DFT results

## tungsten (W) (Im-3m), ordered substitutional alloy with Mg occupying 1/16 of the W sites, neutral W₁₅Mg supercell, space group Pm-3m
DFT-PBEsol results
mean lattice constant a (of the host's cell): 3.154 Å

## germanium (Ge) (Fd-3m), ordered substitutional alloy with Si occupying 1/16 of the Ge sites, neutral Ge₁₅Si supercell, space group F-43m
RPBE results
mean lattice constant a (of the host's cell): 5.795 Å

## molybdenum (Mo) (Im-3m), ordered substitutional alloy with Sn occupying 1/16 of the Mo sites, neutral Mo₁₅Sn supercell, space group Pm-3m
RPBE results
mean lattice constant a (of the host's cell): 3.194 Å